An H atom (neighbours Ga at 1.61 Å (which has 3 O), Zn at 1.74 Å (3 O); nearest O at 2.71 and 2.78 Å) at an O vacancy holding one H (charge -1; as H on metal; the missing O was bonded to 2 Ga and 1 Zn; nearest metals Zn at 1.7 Å, Ga at 1.7 Å, Ga at 2.9 Å, Ga at 3.5 Å and In at 3.8 Å) in amorphous InGaZnO4 of low density (4.75 g/cm³) was studied in HSE06 on r2SCAN geometries (remark: such values missed their lab check, which had only other elements; a learned potential made the glass; metals trap two of the electrons, and in HSE06 such forms are almost never as stable as charge +1), where its ²H NMR quadrupolar coupling parameter C_Q equals 0.083 MHz and its quadrupolar asymmetry equals 0.24.

Within HSE06 on r2SCAN geometries, an H atom (neighbours Ga at 1.57 Å (which has 3 O); nearest O at 2.48 and 2.65 Å) at an O vacancy holding one H (charge -1; as H on metal; the missing O was bonded to 1 In and 3 Ga; nearest metals Ga at 1.8 Å, Ga at 2.2 Å, In at 2.2 Å, Ga at 2.4 Å and Ga at 3.0 Å) in amorphous In-Ga-Zn-O (In:Ga:Zn = 1:3:2) (remark: such values missed their lab check, which had only other elements; a learned potential made the glass; metals trap two of the electrons, and in HSE06 such forms are almost never as stable as charge +1; includes a lasting rearrangement of the glass) is found to have a ²H NMR quadrupolar coupling parameter C_Q of 0.075 MHz and a quadrupolar asymmetry of 0.06.

Within HSE06 on r2SCAN geometries, an H atom (neighbours Zn at 1.76 Å (which has 3 O), In at 1.93 Å (4 O); nearest O at 2.65 and 2.75 Å) at an O vacancy holding two H (charge +2; as one H on metal and a hydroxyl; the missing O was bonded to 1 In and 3 Zn; nearest metals In at 2.0 Å, Zn at 2.1 Å, Zn at 2.3 Å, Zn at 2.8 Å and Zn at 3.1 Å) in amorphous In-Ga-Zn oxide (In:Ga:Zn = 3:1:1) (remark: such values missed their lab check, which had only other elements; a learned potential made the glass) is found to have a ²H NMR quadrupolar coupling parameter C_Q of 0.063 MHz and a quadrupolar asymmetry of 0.14.

Within HSE06 on r2SCAN geometries, an H atom (neighbours In at 2.05 Å (which has 5 O), In at 2.14 Å (5 O), In at 2.22 Å (5 O); nearest O at 2.65 and 2.65 Å) at an O vacancy holding two H (charge +2; as one H on metal and a hydroxyl; the missing O was bonded to 3 In and 1 Ga; nearest metals In at 2.2 Å, In at 2.2 Å, In at 2.3 Å, Ga at 2.4 Å and In at 3.1 Å) in amorphous In-Ga-Zn-O (In:Ga:Zn = 4:1:1) (remark: such values missed their lab check, which had only other elements; a learned potential made the glass) is found to have a ²H NMR quadrupolar coupling parameter C_Q of 0.024 MHz and a quadrupolar asymmetry of 0.75.

An H atom (of a hydroxyl; nearest O at 1.039 and 1.45 Å; its O has Ga at 1.84 Å (which has 4 O), Zn at 1.93 Å (4 O)) at interstitial H (charge -1; as a hydroxyl; nearest metals Ga at 2.2 Å, Zn at 2.2 Å, Ga at 2.5 Å, Zn at 2.6 Å and In at 3.1 Å) in amorphous In-Ga-Zn-O (In:Ga:Zn = 4:2:3) was studied in r²SCAN (remark: such values missed their lab check, which had only other elements; a learned potential made the glass; metals trap two of the electrons, and in HSE06 such forms are almost never as stable as charge +1; includes a lasting rearrangement of the glass), where its ²H NMR quadrupolar coupling parameter C_Q equals 0.117 MHz and its quadrupolar asymmetry equals 0.20.

An H atom (neighbours In at 1.81 Å (which has 4 O), In at 2.12 Å (4 O); nearest O at 2.76 and 2.78 Å) at an O vacancy holding one H (charge +1; as H on metal; the missing O was bonded to 3 In; nearest metals In at 1.8 Å, In at 2.1 Å, In at 3.5 Å, In at 3.6 Å and In at 3.6 Å) in a-In-Zn-O (cation ratio In:Zn = 2:1) was studied in HSE06 on r2SCAN geometries (remark: such values missed their lab check, which had only other elements; a learned potential made the glass; includes a lasting rearrangement of the glass), where its ²H NMR quadrupolar coupling parameter C_Q equals 0.067 MHz and its quadrupolar asymmetry equals 0.04.

An H atom (of a hydroxyl; nearest O at 0.991 and 1.81 Å; its O has Zn at 2.04 Å (which has 5 O), Zn at 2.05 Å (4 O), In at 2.14 Å (5 O)) at interstitial H (charge +1; as a hydroxyl; nearest metals In at 2.5 Å, Zn at 2.5 Å, Zn at 2.5 Å, Zn at 2.7 Å and In at 2.8 Å) in amorphous In-Ga-Zn-O (In:Ga:Zn = 1:1:4) was studied in HSE06 on r2SCAN geometries (remark: such values missed their lab check, which had only other elements; a learned potential made the glass; includes a lasting rearrangement of the glass), where its ²H NMR quadrupolar coupling parameter C_Q equals 0.217 MHz and its quadrupolar asymmetry equals 0.08.

Within LAK on r2SCAN geometries, an H atom (of a hydroxyl; nearest O at 0.968 and 2.67 Å; its O has In at 2.13 Å (which has 4 O), In at 2.39 Å (6 O), In at 2.57 Å (6 O)) at interstitial H (charge +1; as a hydroxyl; nearest metals In at 2.6 Å, In at 2.8 Å, In at 2.8 Å, In at 3.0 Å and Ga at 3.1 Å) in amorphous In-Ga-Zn oxide (In:Ga:Zn = 2:1:1) (remark: such values missed their lab check, which had only other elements; a learned potential made the glass) is found to have a ²H NMR quadrupolar coupling parameter C_Q of 0.299 MHz and a quadrupolar asymmetry of 0.06.